| Formula | Symmetry | Theory | Result |
|---|---|---|---|
| Ba4MgIr3O12 | R-3m, No. 166 | r²SCAN | bulk resistivity times mean free path along the axis where the product is largest 72.7 ×10⁻¹⁶ Ω m² |
| Nb5Ru4Si4 | I4/m, No. 87 | r²SCAN | bulk resistivity times mean free path along the axis where the product is largest 20.8 ×10⁻¹⁶ Ω m² |
| SrScPd | P4/nmm | r²SCAN | bulk resistivity times mean free path along the axis where the product is largest 43.5 ×10⁻¹⁶ Ω m² |
| Y8As3TeSe4 | R-3m | r2SCAN+rVV10 | bulk resistivity times mean free path along the axis where the product is largest 24.7 ×10⁻¹⁶ Ω m² |
| BiSnTe2 | Cmcm, No. 63 | r2SCAN+rVV10 | bulk resistivity times mean free path along the axis where the product is largest 21.2 ×10⁻¹⁶ Ω m² |
| Sc3Zn2In3 | P-62m, No. 189 | r²SCAN | bulk resistivity times mean free path along the axis where the product is largest 20.5 ×10⁻¹⁶ Ω m² |
| Y3Pd12Al | P4/mmm, No. 123 | r²SCAN | bulk resistivity times mean free path along the axis where the product is largest 23.9 ×10⁻¹⁶ Ω m² |
| Ti3Cu5 | Fmmm, No. 69 | r²SCAN | bulk resistivity times mean free path along the axis where the product is largest 18.2 ×10⁻¹⁶ Ω m²; charge-current spin polarization Pj -26 % |
| Ta5W4Zn | P4/mmm, No. 123 | r²SCAN | bulk resistivity times mean free path along the axis where the product is largest 32.0 ×10⁻¹⁶ Ω m² |
| La2GaSi2 | Immm, No. 71 | r²SCAN | bulk resistivity times mean free path along the axis where the product is largest 25.2 ×10⁻¹⁶ Ω m² |
| BaAg2InGe | Imm2, No. 44 | r²SCAN | bulk resistivity times mean free path along the axis where the product is largest 24.4 ×10⁻¹⁶ Ω m² |
| TlNiTc2O8 | C2/m, No. 12 | r2SCAN+U | bulk resistivity times mean free path along the axis where the product is largest 170 ×10⁻¹⁶ Ω m²; charge-current spin polarization Pj -100 % |
| Y2MnRu3 | R-3m, No. 166 | r²SCAN | bulk resistivity times mean free path along the axis where the product is largest 34.7 ×10⁻¹⁶ Ω m²; charge-current spin polarization Pj 18 % |
| Ca2IrCu3Ge4 | P-4m2, No. 115 | r²SCAN | bulk resistivity times mean free path along the axis where the product is largest 35.4 ×10⁻¹⁶ Ω m² |
| HfCoSi | Cmcm, No. 63 | r²SCAN | bulk resistivity times mean free path along the axis where the product is largest 31.8 ×10⁻¹⁶ Ω m² |
| MgZr2In3 | Cmmm, No. 65 | r²SCAN | bulk resistivity times mean free path along the axis where the product is largest 24.1 ×10⁻¹⁶ Ω m² |
| MgPt2Cu | P4/mmm, No. 123 | r²SCAN | bulk resistivity times mean free path along the axis where the product is largest 10.3 ×10⁻¹⁶ Ω m² |
| Th3SnC | Cmcm | r²SCAN | bulk resistivity times mean free path along the axis where the product is largest 38.7 ×10⁻¹⁶ Ω m² |
| Ca2NiAu3Ga4 | P-4m2, No. 115 | r²SCAN | bulk resistivity times mean free path along the axis where the product is largest 47.6 ×10⁻¹⁶ Ω m² |
| AgAu5Sb6 | C2/m, No. 12 | r²SCAN | bulk resistivity times mean free path along the axis where the product is largest 10.9 ×10⁻¹⁶ Ω m² |
| La3MgIn3 | C2/m | r²SCAN | bulk resistivity times mean free path along the axis where the product is largest 76.9 ×10⁻¹⁶ Ω m²; charge-current spin polarization Pj 3 % |
| Ba2Pd7In12 | P-6 | r²SCAN | bulk resistivity times mean free path along the axis where the product is largest 45.8 ×10⁻¹⁶ Ω m² |
| Mg5AgAu2In2 | P4/mbm, No. 127 | r²SCAN | bulk resistivity times mean free path along the axis where the product is largest 15.9 ×10⁻¹⁶ Ω m² |
| MgAg5Zn6 | Immm | r²SCAN | bulk resistivity times mean free path along the axis where the product is largest 10.9 ×10⁻¹⁶ Ω m² |
| YPdAl3 | P2_1/m, No. 11 | r²SCAN | bulk resistivity times mean free path along the axis where the product is largest 32.0 ×10⁻¹⁶ Ω m² |
| FrHfCl14 | P1, No. 1 | r2SCAN+rVV10 | bulk resistivity times mean free path along the axis where the product is largest 605 ×10⁻¹⁶ Ω m²; charge-current spin polarization Pj -97 % |
| Ba2Ag4Sn3Sb | P-4m2 | r²SCAN | bulk resistivity times mean free path along the axis where the product is largest 41.4 ×10⁻¹⁶ Ω m² |
| ZrNi3Zn9 | C2/m, No. 12 | r²SCAN | bulk resistivity times mean free path along the axis where the product is largest 18.8 ×10⁻¹⁶ Ω m² |
| NiInTaSe3 | P2_1/m, No. 11 | r²SCAN | bulk resistivity times mean free path along the axis where the product is largest 684 ×10⁻¹⁶ Ω m² |
| Cu2AgAu | P4/mmm, No. 123 | r²SCAN | bulk resistivity times mean free path along the axis where the product is largest 9.13 ×10⁻¹⁶ Ω m² |
| Ba4Hg3In | I4/mmm, No. 139 | r²SCAN | bulk resistivity times mean free path along the axis where the product is largest 21.9 ×10⁻¹⁶ Ω m² |
| CoPtP | P4/nmm, No. 129 | r²SCAN | bulk resistivity times mean free path along the axis where the product is largest 30.7 ×10⁻¹⁶ Ω m² |